crystal & space group & system & functional & remark & result \\
\hline
cubic MgO$_{2}$ & Pa$\bar{3}$ & - & GAM & - & volume 10 Å³ per atom \\
Au5Ag & P-62m & +2.25% shear strain between [0001] and [11-20] & r2SCAN meta-GGA & without LO-TO splitting & highest zone-center phonon frequency 144 cm⁻¹ \\